At the r2SCAN level, an O atom (bonded to 1 In, 2 Ga and 1 Zn; 3.38 Å from the defect) at interstitial H (charge -1; as a hydroxyl; nearest metals Ga at 2.4 Å, Zn at 2.7 Å, Ga at 2.9 Å, In at 3.1 Å and In at 3.2 Å) in amorphous 1:3:2 indium-gallium-zinc oxide (remark: such values missed their lab check; a learned potential made the glass; metals trap two of the electrons, and in HSE06 such forms are almost never as stable as charge +1; includes a lasting rearrangement of the glass) shows a ¹⁷O NMR quadrupolar coupling parameter C_Q of 3.05 MHz and an asymmetry parameter η of the electric field gradient tensor of 0.84. At the LAK on r²SCAN geometries level, an O atom (bonded to 3 In and 1 Zn; 2.96 Å from the defect) at an O vacancy holding one H (charge +1; as H on metal; the missing O was bonded to 1 In, 1 Ga and 1 Zn; nearest metals Ga at 1.8 Å, Zn at 1.9 Å, In at 2.2 Å, Zn at 3.2 Å and Ga at 3.2 Å) in a-InGaZnO$_4$ obtained at a quenching rate of 270 K ps⁻¹ (remark: such values missed their lab check; a learned potential made the glass) shows a ¹⁷O NMR quadrupolar coupling parameter C_Q of 1.75 MHz. At the LAK on r²SCAN geometries level, an O atom (bonded to 2 In and 1 Ga at 1.81 to 2.15 Å) in amorphous In-Ga mixed oxide with a molar In-to-Ga ratio of 2:1 (undefected host, quenched structure no. 1) (remark: such values missed their lab check; a learned potential made the glass) shows a ¹⁷O NMR quadrupolar coupling parameter C_Q of 5.72 MHz. According to r2SCAN, an O atom (neighbours Zn at 2.02 Å (which has 4 O), In at 2.13 Å (5 O), In at 2.23 Å (5 O), In at 2.26 Å (5 O); 2.54 Å from the defect) at interstitial H (charge -1; as H on metal; nearest metals In at 1.8 Å, In at 2.0 Å, In at 2.9 Å, In at 3.0 Å and Ga at 3.0 Å) in amorphous 4:1:1 indium-gallium-zinc oxide (remark: such values missed their lab check; a learned potential made the glass; usually not the lowest form at this charge; the sign means little, as η is near 1) has a ¹⁷O NMR quadrupolar coupling parameter C_Q of -1.50 MHz and an asymmetry parameter η of the electric field gradient tensor of 0.99. At the r²SCAN with semicore states level, an O atom (bonded to 2 In and 1 Ga at 1.81 to 2.14 Å) in amorphous In-Ga-Zn oxide (In:Ga:Zn = 3:1:2) (defect-free, quenched sample 6) (remark: such values missed their lab check; a learned potential made the glass) shows a ¹⁷O NMR quadrupolar coupling parameter C_Q of 5.23 MHz. At the r2SCAN level, an O atom (bonded to 2 In and 1 Ga at 1.87 to 2.16 Å) in amorphous 3:1:1 indium-gallium-zinc oxide (undefected host, quenched structure no. 4) (remark: such values missed their lab check; a learned potential made the glass; the sign means little, as η is near 1) shows a ¹⁷O NMR quadrupolar coupling parameter C_Q of 3.55 MHz and an asymmetry parameter η of the electric field gradient tensor of 0.91. According to r2SCAN, an O atom (bonded to 3 In and 1 Zn at 2.02 to 2.20 Å) in amorphous 4:2:3 indium-gallium-zinc oxide (undefected host, quenched structure no. 1) (remark: such values missed their lab check; a learned potential made the glass; the sign means little, as η is near 1) has a ¹⁷O NMR quadrupolar coupling parameter C_Q of 2.86 MHz and an asymmetry parameter η of the electric field gradient tensor of 0.97. At the r2SCAN level, an O atom (bonded to 1 In and 2 Ga; 3.43 Å from the defect) at an O vacancy (charge +2; the missing O was bonded to 2 In and 1 Ga; nearest metals In at 2.4 Å, Ga at 2.6 Å, Ga at 2.8 Å, In at 3.0 Å and Ga at 3.2 Å) in amorphous In-Ga-Zn oxide (In:Ga:Zn = 1:2:1) (remark: such values missed their lab check; a learned potential made the glass) shows a ¹⁷O NMR quadrupolar coupling parameter C_Q of 4.50 MHz and an asymmetry parameter η of the electric field gradient tensor of 0.59. At the LAK on r²SCAN geometries level, an O atom (bonded to 4 In; 3.72 Å from the defect) at an O vacancy (charge 0; the missing O was bonded to 3 In; nearest metals In at 1.9 Å, In at 2.5 Å, In at 2.5 Å, In at 3.1 Å and In at 3.3 Å) in amorphous In-Zn mixed oxide with a molar In-to-Zn ratio of 5:1 (remark: such values missed their lab check; a learned potential made the glass; it may ionize in a larger cell) shows a ¹⁷O NMR quadrupolar coupling parameter C_Q of 2.14 MHz. According to r2SCAN, an O atom (bonded to 2 Ga and 1 Zn; 1.94 Å from the defect) at an O vacancy (charge +2; the missing O was bonded to 1 In, 1 Ga and 2 Zn; nearest metals Ga at 2.0 Å, Zn at 2.1 Å, Zn at 2.6 Å, In at 2.7 Å and Zn at 3.2 Å) in amorphous In-Ga-Zn oxide (In:Ga:Zn = 1:1:4) (remark: such values missed their lab check; a learned potential made the glass; includes a lasting rearrangement of the glass) has a ¹⁷O NMR quadrupolar coupling parameter C_Q of 6.38 MHz and an asymmetry parameter η of the electric field gradient tensor of 0.52. According to r2SCAN, an O atom (bonded to 1 In and 3 Zn at 1.94 to 2.10 Å) in amorphous In-Ga-Zn oxide (In:Ga:Zn = 1:1:2) (defect-free, quenched sample 1) (remark: such values missed their lab check; a learned potential made the glass) has a ¹⁷O NMR quadrupolar coupling parameter C_Q of 1.86 MHz and an asymmetry parameter η of the electric field gradient tensor of 0.82. At the HSE06 on r²SCAN geometries level, an O atom (bonded to 3 In and 1 Zn at 2.02 to 2.19 Å) in amorphous In-Zn mixed oxide with a molar In-to-Zn ratio of 1:1 (undefected host, quenched structure no. 3) (remark: such values missed their lab check; a learned potential made the glass) shows a ¹⁷O NMR quadrupolar coupling parameter C_Q of -3.17 MHz.